{"compound": "2H-AgGaO2", "space_group": "P63/mmc", "method": "r2SCAN + spin-orbit coupling", "remark": "The undoped crystal's own electrons and holes change the coefficient by 10 μV/K or more up to 10¹⁸ per cm³ at 900 K, and the second set's often at heavier doping and lower temperature too. Those values hang on the gap, and on giving electrons and holes the same relaxation time. r2SCAN usually makes a gap too narrow. HSE06 gives these bands a gap of 2.05 eV", "n_i(600 K) [cm^-3]": 2.9e+15}
{"compound": "tetragonal Zr2FeAg", "space_group": "P4/mmm, tetragonal", "method": "r2SCAN + spin-orbit coupling", "orbital moment μ_L of Zr for spins parallel to the c axis [μB]": -0.017, "orbital contribution to the Zr magnetic moment with spins oriented along the a axis [μB]": -0.017, "orbital contribution to the Fe magnetic moment with spins oriented along the a axis [μB]": 0.037}
{"compound": "rhombohedral Ti2AuAl3", "space_group": "R-3m, rhombohedral", "system": "197Au Mössbauer effect", "method": "r²SCAN", "Au quadrupole splitting [mm/s]": 0.75, "EFG V_zz (Au) [×10²¹ V/m²]": 7.03, "Au quadrupolar asymmetry parameter η_Q": 0.00}
{"compound": "tetragonal SrCu2O2", "space_group": "I41/amd, tetragonal", "system": "electron carriers", "method": "HSE06 + spin-orbit coupling", "thermopower at 300 K for a doping level of 1e+18 cm⁻³ [μV K⁻¹]": -367, "thermopower at 300 K for a doping level of 1e+19 cm⁻³ [μV K⁻¹]": -184, "thermopower at 300 K for a doping level of 1e+20 cm⁻³ [μV K⁻¹]": -80, "thermopower at 300 K for a doping level of 1e+21 cm⁻³ [μV K⁻¹]": -49}
{"compound": "α-GeTe", "space_group": "R3m, rhombohedral", "method": "SCAN", "c33 [GPa]": 51.4, "c44 [GPa]": 36.0, "c66 [GPa]": 43.6}
{"compound": "orthorhombic Np3O8", "space_group": "Cmmm, orthorhombic", "method": "r²SCAN", "Np–O nearest-neighbor distance [angstrom]": 2.05}
{"compound": "tetragonal Cd6FeO8", "space_group": "I4/mmm, tetragonal", "method": "r2SCAN + spin-orbit coupling", "MCA constant [MJ/m³]": 0.76, "MCA energy [meV per magnetic atom]": 0.95, "anisotropy field [T]": 8.2, "magnetic hardness parameter κ": 4.19, "theoretical maximum energy product [kJ/m³]": 11}
{"compound": "triclinic Zr2ON2", "space_group": "P1, triclinic", "system": "antisite oxygen on the nitrogen sublattice, 1a (0.49, 0.8, 0.52), allowed μ_i giving the lowest defect ΔH_f", "method": "r2SCAN with HSE06 band edges", "formation energy E_f of the defect with charge 0 for a Fermi level at the top of the valence band [eV]": 0.55}
{"compound": "orthorhombic SrAuAl4", "space_group": "Cmcm, orthorhombic", "method": "r²SCAN", "magnitude of C_Q(Au) [MHz]": 49.5, "highest NQR transition frequency for Au [MHz]": 26.3}
{"compound": "rhombohedral Ba4Se3S", "space_group": "R-3m, rhombohedral", "system": "electron carriers", "method": "r2SCAN + spin-orbit coupling", "thermopower at 300 K for a doping level of 1e+21 cm⁻³ [μV K⁻¹]": -26}
{"compound": "CsCl-type CsBr", "space_group": "Pm-3m, cubic", "system": "electron carriers", "method": "HSE06 + spin-orbit coupling", "thermopower at 300 K for a doping level of 1e+18 cm⁻³ [μV K⁻¹]": -340, "thermopower at 300 K for a doping level of 1e+19 cm⁻³ [μV K⁻¹]": -158, "thermopower at 300 K for a doping level of 1e+20 cm⁻³ [μV K⁻¹]": -55}
{"compound": "monoclinic Fe5CoIr6", "space_group": "C2/m, monoclinic", "method": "r2SCAN + spin-orbit coupling", "orbital moment per Co atom for M ∥ [−0.49 0 1] [μB]": 0.077}
{"compound": "hexagonal V4CoAuC2", "space_group": "P-6m2, hexagonal", "method": "r2SCAN + spin-orbit coupling", "MCA constant [MJ/m³]": 0.087, "MCA energy [meV per magnetic atom]": 0.051}
{"compound": "MoN/CdS(0001) interface", "method": "r²SCAN", "interfacial energy σ [J m⁻²]": 0.39}
{"compound": "Ba5AuI5", "space_group": "C2/m", "method": "r2SCAN+rVV10", "V/N [Å³/atom]": 45}
{"compound": "monoclinic SmMoO4Cl", "space_group": "C2/m, monoclinic", "method": "r²SCAN", "square root of the per-axis mean-square displacement (MSD) of Sm at 298 K [angstrom]": 0.086, "square root of the per-axis mean-square displacement (MSD) of Mo at 298 K [angstrom]": 0.086, "square root of the per-axis mean-square displacement (MSD) of O at 298 K [angstrom]": 0.125, "square root of the per-axis mean-square displacement (MSD) of Cl at 298 K [angstrom]": 0.145}
{"compound": "Pbcn W2C(111) on P41212 SiO2(001)", "method": "r2SCAN+rVV10", "interface dipole barrier [eV]": -1.97}
{"compound": "tetragonal ThPSe", "space_group": "P4/nmm, tetragonal", "method": "r2SCAN + spin-orbit coupling", "remark": "The undoped crystal's own electrons and holes change the coefficient by 10 μV/K or more up to 10²¹ per cm³ at 300 K, up to 10²¹ at 600 K and up to 10²¹ at 900 K, and the second set's often at heavier doping and lower temperature too. Those values hang on the overlap, and on giving electrons and holes the same relaxation time. r2SCAN can close a real gap", "intrinsic Seebeck coefficient at 300 K [μV K⁻¹]": 0, "intrinsic Seebeck coefficient at 600 K [μV K⁻¹]": 1, "intrinsic Seebeck coefficient at 900 K [μV K⁻¹]": 3}
{"compound": "orthorhombic SrYAuSi3", "space_group": "Fmmm, orthorhombic", "method": "r²SCAN", "EFG V_zz (Au) [×10²¹ V/m²]": 17.0, "Au quadrupolar asymmetry parameter η_Q": 0.04, "magnitude of C_Q(Au) [MHz]": 224, "highest NQR transition frequency for Au [MHz]": 112}
{"compound": "tetragonal Ag2InGaS4", "space_group": "I-4, tetragonal", "method": "GW (G₀W₀@r2SCAN)", "theoretical energy band gap [eV]": 2.1}
{"compound": "monoclinic Mg5MnO6", "space_group": "C2/m, monoclinic", "method": "r2SCAN + spin-orbit coupling", "MCA constant [MJ/m³]": 0.0033, "MCA energy [meV per magnetic atom]": 0.0024}
{"compound": "tetragonal LaFeRuP2", "space_group": "I-4m2, tetragonal", "method": "r2SCAN + spin-orbit coupling", "MCA constant [MJ/m³]": 0.090, "MCA energy [meV per magnetic atom]": 0.048}
{"compound": "monoclinic Ba2Si3O8", "space_group": "P21/c, monoclinic", "system": "interstitial barium, defect formation energy minimized over growth conditions", "method": "r2SCAN with HSE06 band edges", "remark": "further charges may be stable", "formation energy E_f of the defect with charge +2 for a Fermi level at the top of the valence band [eV]": -4.83, "formation energy E_f of the defect with charge +1 for a Fermi level at the top of the valence band [eV]": 0.21}
{"compound": "orthorhombic BaSiO3(001)/cubic CsPbCl3(100) heterostructure", "method": "r2SCAN+rVV10 with HSE06 band edges", "remark": "this method missed its lab check", "conduction band offset (BaSiO3 relative to CsPbCl3) [eV]": 2.83}